DFT results

In3GaAs2P2 in R3m by PBEsol (remark: doubtful: it includes the strain energy of another functional's geometry) => formation energy -0.19 eV per atom
ZrCoCuAs in I41/amd by PBE => formation energy -0.48 eV per atom
CsNiInF6 in Imma by PBE+U => formation energy -2.77 eV per atom
CuGeO2 in P4/nmm by rev-vdW-DF2 => formation energy -0.88 eV per atom
Sc3B5N8 in Pmm2 by rev-vdW-DF2 => formation energy -0.85 eV per atom
BaZn2B2 in I4/mmm by PBEsol (remark: doubtful: it includes the strain energy of another functional's geometry) => formation energy 0.37 eV per atom
LaYAl2O6 in I-42m by PBE (remark: doubtful: it includes the strain energy of another functional's geometry) => formation energy -3.29 eV per atom
GaAlB2N4 in Cm by MACE-MPA-0 (machine-learned potential) => formation energy -0.76 eV per atom